Computed values

Compound & Symmetry & Theory & Remark & Result \\
\hline
Sn$_3$NO$_4$F$_3$ & R3 & PBEsol & - & arithmetic mean of the Voigt and Reuss shear moduli 4.30 GPa; VRH Young's modulus 11.60 GPa; single-crystal elastic constant C11 21.61 GPa; single-crystal elastic constant C12 12.02 GPa; single-crystal elastic constant C13 3.31 GPa \\
In$_3$BP$_4$ & Amm2 & PBEsol & - & arithmetic mean of the Voigt and Reuss shear moduli 24.59 GPa; VRH Young's modulus 66.48 GPa; Poisson's ratio (Voigt–Reuss–Hill average) 0.352; empirical Vickers hardness estimate 3.713 GPa; polycrystalline longitudinal sound velocity 4.822 km s⁻¹; transverse sound velocity v$_t$ of the polycrystalline aggregate 2.306 km s⁻¹ \\
HfW$_2$C$_2$ & R$\bar{3}$m & PET-MAD-S 1.6 (machine-learned potential) & - & arithmetic mean of the Voigt and Reuss shear moduli 142.3 GPa; VRH Young's modulus 363.8 GPa; single-crystal elastic constant C11 438.2 GPa; single-crystal elastic constant C12 183.3 GPa; single-crystal elastic constant C13 194.3 GPa; single-crystal elastic constant C33 441.8 GPa \\
MoNi$_3$ & Pm$\bar{3}$n & EAM (force field) & - & arithmetic mean of the Voigt and Reuss shear moduli 26.74 GPa; VRH Young's modulus 75.74 GPa; ΔE relative to I4/mmm 109.2 meV per atom; Poisson's ratio (Voigt–Reuss–Hill average) 0.416 \\
Cd$_3$HgSSe$_3$ & Amm2 & PBEsol & - & arithmetic mean of the Voigt and Reuss shear moduli 15.26 GPa; VRH Young's modulus 41.83 GPa; Poisson's ratio (Voigt–Reuss–Hill average) 0.370; polycrystalline longitudinal sound velocity 3.482 km s⁻¹; transverse sound velocity v$_t$ of the polycrystalline aggregate 1.580 km s⁻¹; θ$_D$ from the mean sound velocity 175.9 K \\
Ag$_3$InGa$_2$Te$_6$ & C2 & PBEsol & - & arithmetic mean of the Voigt and Reuss shear moduli 15.11 GPa; VRH Young's modulus 40.97 GPa; highest Gamma-point phonon wavenumber of the calculated cell 207.6 cm⁻¹; mixing energy relative to AgGaTe$_2$ and AgInTe$_2$ in the P$\bar{4}$m2 structure -0.932 meV per atom; Poisson's ratio (Voigt–Reuss–Hill average) 0.356; polycrystalline longitudinal sound velocity 3.348 km s⁻¹ \\
Hf$_6$Nb$_2$WIn$_3$ & Cmmm & PET-OMat-S (machine-learned potential) & - & arithmetic mean of the Voigt and Reuss shear moduli 49.46 GPa; VRH Young's modulus 129.4 GPa; Poisson's ratio (Voigt–Reuss–Hill average) 0.308; polycrystalline longitudinal sound velocity 3.874 km s⁻¹; transverse sound velocity v$_t$ of the polycrystalline aggregate 2.042 km s⁻¹; θ$_D$ from the mean sound velocity 247.1 K \\
Hf$_2$ZrAlC$_4$ & Pmmm & PET-OMAD-S (machine-learned potential) & - & arithmetic mean of the Voigt and Reuss shear moduli 127.8 GPa; VRH Young's modulus 321.1 GPa; Poisson's ratio (Voigt–Reuss–Hill average) 0.257; polycrystalline longitudinal sound velocity 6.534 km s⁻¹; transverse sound velocity v$_t$ of the polycrystalline aggregate 3.738 km s⁻¹; θ$_D$ from the mean sound velocity 542.0 K \\
Rb2FeRuO6 & R3m & MACE-MPA-0 (machine-learned potential) & - & arithmetic mean of the Voigt and Reuss shear moduli 21.65 GPa; VRH Young's modulus 56.12 GPa; highest Gamma-point phonon wavenumber of the calculated cell 642.3 cm⁻¹; Poisson's ratio (Voigt–Reuss–Hill average) 0.296; polycrystalline longitudinal sound velocity 4.213 km s⁻¹; transverse sound velocity v$_t$ of the polycrystalline aggregate 2.269 km s⁻¹ \\
CaMg3 & P63/mmc & PET-OMAD-S (machine-learned potential) & - & arithmetic mean of the Voigt and Reuss shear moduli 13.69 GPa; VRH Young's modulus 35.55 GPa; single-crystal elastic constant C11 46.54 GPa; single-crystal elastic constant C12 23.84 GPa; single-crystal elastic constant C13 16.09 GPa; single-crystal elastic constant C33 59.98 GPa \\
CaPdBi & F$\bar{4}$3m & PET-OMAD-S (machine-learned potential) & - & arithmetic mean of the Voigt and Reuss shear moduli 27.10 GPa; VRH Young's modulus 70.49 GPa; single-crystal elastic constant C11 105.1 GPa; single-crystal elastic constant C12 35.74 GPa; single-crystal elastic constant C44 22.96 GPa; Poisson's ratio (Voigt–Reuss–Hill average) 0.300 \\
PtCd5 & P-62m & PET-OMat-S (machine-learned potential) & - & arithmetic mean of the Voigt and Reuss shear moduli 20.20 GPa; VRH Young's modulus 55.66 GPa; single-crystal elastic constant C11 99.47 GPa; single-crystal elastic constant C12 62.05 GPa; single-crystal elastic constant C13 64.41 GPa; single-crystal elastic constant C33 102.6 GPa \\
NaAg$_2$Cl$_3$ & I4/mmm & PET-OMat-S (machine-learned potential) & - & arithmetic mean of the Voigt and Reuss shear moduli 10.27 GPa; VRH Young's modulus 28.07 GPa; single-crystal elastic constant C11 47.60 GPa; single-crystal elastic constant C12 27.59 GPa; single-crystal elastic constant C13 28.01 GPa; single-crystal elastic constant C33 51.58 GPa \\
MgHg$_5$S$_3$Se$_3$ & P3m1 & PBEsol & - & arithmetic mean of the Voigt and Reuss shear moduli 14.46 GPa; VRH Young's modulus 39.83 GPa; single-crystal elastic constant C11 74.61 GPa; single-crystal elastic constant C12 47.46 GPa; single-crystal elastic constant C13 39.04 GPa; single-crystal elastic constant C33 84.90 GPa \\
PtCuAl$_6$ & P4/mmm & PET-MAD-S 1.6 (machine-learned potential) & - & arithmetic mean of the Voigt and Reuss shear moduli 49.53 GPa; VRH Young's modulus 130.2 GPa; single-crystal elastic constant C11 185.8 GPa; single-crystal elastic constant C12 93.17 GPa; single-crystal elastic constant C13 74.92 GPa; single-crystal elastic constant C33 192.5 GPa \\
TiPtSi & F$\bar{4}$3m & r2SCAN & - & arithmetic mean of the Voigt and Reuss shear moduli 77.77 GPa; VRH Young's modulus 204.0 GPa; single-crystal elastic constant C11 251.9 GPa; single-crystal elastic constant C12 144.8 GPa; single-crystal elastic constant C44 99.84 GPa; highest Gamma-point phonon wavenumber of the calculated cell 374.6 cm⁻¹ \\
Al$_7$P$_2$AsSb$_4$ & R3m & PET-OMAD-S (machine-learned potential) & - & arithmetic mean of the Voigt and Reuss shear moduli 29.63 GPa; VRH Young's modulus 76.14 GPa; single-crystal elastic constant C11 101.6 GPa; single-crystal elastic constant C12 38.38 GPa; single-crystal elastic constant C13 33.80 GPa; single-crystal elastic constant C33 116.1 GPa \\
Ca$_3$VO$_4$ & Cmmm & PET-OMat-S (machine-learned potential) & not the ground state & arithmetic mean of the Voigt and Reuss shear moduli 79.43 GPa; VRH Young's modulus 193.2 GPa; highest Gamma-point phonon wavenumber of the calculated cell 488.3 cm⁻¹; Poisson's ratio (Voigt–Reuss–Hill average) 0.216; polycrystalline longitudinal sound velocity 7.689 km s⁻¹; transverse sound velocity v$_t$ of the polycrystalline aggregate 4.626 km s⁻¹ \\
Ta$_2$MoPd & P4/mmm & PET-MAD-S 1.6 (machine-learned potential) & - & arithmetic mean of the Voigt and Reuss shear moduli 64.50 GPa; VRH Young's modulus 174.4 GPa; single-crystal elastic constant C11 261.0 GPa; single-crystal elastic constant C12 186.3 GPa; single-crystal elastic constant C13 155.2 GPa; single-crystal elastic constant C33 256.1 GPa \\
Na$_3$Ag$_3$Sb$_2$ & R$\bar{3}$m & PBEsol & - & arithmetic mean of the Voigt and Reuss shear moduli 14.01 GPa; VRH Young's modulus 36.34 GPa; single-crystal elastic constant C11 59.86 GPa; single-crystal elastic constant C12 19.27 GPa; single-crystal elastic constant C13 15.77 GPa; single-crystal elastic constant C33 49.14 GPa \\
NbMo$_2$ & P4/mmm & PET-OMat-S (machine-learned potential) & - & arithmetic mean of the Voigt and Reuss shear moduli 80.88 GPa; VRH Young's modulus 216.7 GPa; single-crystal elastic constant C11 382.9 GPa; single-crystal elastic constant C12 147.5 GPa; single-crystal elastic constant C13 146.6 GPa; single-crystal elastic constant C33 376.6 GPa \\
Hg$_3$Zn$_3$S$_4$Te$_2$ & Cm & Stillinger-Weber (force field) & - & arithmetic mean of the Voigt and Reuss shear moduli 26.89 GPa; VRH Young's modulus 71.80 GPa; highest Gamma-point phonon wavenumber of the calculated cell 417.6 cm⁻¹; Poisson's ratio (Voigt–Reuss–Hill average) 0.335; polycrystalline longitudinal sound velocity 4.088 km s⁻¹; transverse sound velocity v$_t$ of the polycrystalline aggregate 2.035 km s⁻¹ \\
Ba4Sr2Te5S & Cm & PET-OMat-S (machine-learned potential) & - & arithmetic mean of the Voigt and Reuss shear moduli 18.01 GPa; VRH Young's modulus 45.26 GPa; highest Gamma-point phonon wavenumber of the calculated cell 163.8 cm⁻¹; mixing energy relative to Ba$_2$SrS$_3$ and Ba$_2$SrTe$_3$ in the P$\bar{3}$m1 structure 23.50 meV per atom; Poisson's ratio (Voigt–Reuss–Hill average) 0.256; polycrystalline longitudinal sound velocity 3.392 km s⁻¹ \\
BaIn$_2$Sb & P4mm & PET-OMat-S (machine-learned potential) & - & arithmetic mean of the Voigt and Reuss shear moduli 13.76 GPa; VRH Young's modulus 34.27 GPa; single-crystal elastic constant C11 44.77 GPa; single-crystal elastic constant C12 21.92 GPa; single-crystal elastic constant C13 15.35 GPa; single-crystal elastic constant C33 22.93 GPa \\
Zr$_2$MoRh & Fm$\bar{3}$m & PET-OMAD-S (machine-learned potential) & - & arithmetic mean of the Voigt and Reuss shear moduli 55.04 GPa; VRH Young's modulus 147.8 GPa; single-crystal elastic constant C11 272.0 GPa; single-crystal elastic constant C12 97.93 GPa; single-crystal elastic constant C44 40.16 GPa; Poisson's ratio (Voigt–Reuss–Hill average) 0.342 \\
WRh$_2$Al$_3$ & P4/mmm & PET-MAD-S 1.6 (machine-learned potential) & - & arithmetic mean of the Voigt and Reuss shear moduli 98.62 GPa; VRH Young's modulus 252.3 GPa; single-crystal elastic constant C11 319.1 GPa; single-crystal elastic constant C12 127.2 GPa; single-crystal elastic constant C13 138.9 GPa; single-crystal elastic constant C33 269.9 GPa \\
TlHgInCl$_6$ & P312 & PET-MAD-S 1.6 (machine-learned potential) & - & arithmetic mean of the Voigt and Reuss shear moduli 4.55 GPa; VRH Young's modulus 12.54 GPa; single-crystal elastic constant C11 33.76 GPa; single-crystal elastic constant C12 22.26 GPa; single-crystal elastic constant C13 12.95 GPa; single-crystal elastic constant C33 14.67 GPa \\
Sr$_3$BAsO$_3$ & P6$_3$/mmc & PBEsol & - & arithmetic mean of the Voigt and Reuss shear moduli 39.61 GPa; VRH Young's modulus 97.01 GPa; single-crystal elastic constant C11 139.0 GPa; single-crystal elastic constant C12 37.02 GPa; single-crystal elastic constant C13 28.55 GPa \\
RbBa$_2$AgBr$_6$ & R3 & PBEsol & - & arithmetic mean of the Voigt and Reuss shear moduli 4.15 GPa; VRH Young's modulus 11.65 GPa; single-crystal elastic constant C11 28.22 GPa; single-crystal elastic constant C12 20.43 GPa; single-crystal elastic constant C13 16.60 GPa \\
V$_4$SnC$_2$Se & P$\bar{6}$m2 & PET-MAD-S 1.6 (machine-learned potential) & - & arithmetic mean of the Voigt and Reuss shear moduli 89.99 GPa; VRH Young's modulus 225.6 GPa; single-crystal elastic constant C11 267.4 GPa; single-crystal elastic constant C12 103.4 GPa; single-crystal elastic constant C13 82.31 GPa; single-crystal elastic constant C33 303.8 GPa \\
PbGaAlTe$_4$ & P4/nbm & PBEsol & - & arithmetic mean of the Voigt and Reuss shear moduli 17.47 GPa; VRH Young's modulus 44.31 GPa; single-crystal elastic constant C11 44.94 GPa; single-crystal elastic constant C12 25.89 GPa; single-crystal elastic constant C13 18.35 GPa \\
K$_5$AuP$_2$ & R$\bar{3}$m & PBEsol & - & arithmetic mean of the Voigt and Reuss shear moduli 9.12 GPa; VRH Young's modulus 24.03 GPa; single-crystal elastic constant C11 38.60 GPa; single-crystal elastic constant C12 19.05 GPa; single-crystal elastic constant C13 6.63 GPa \\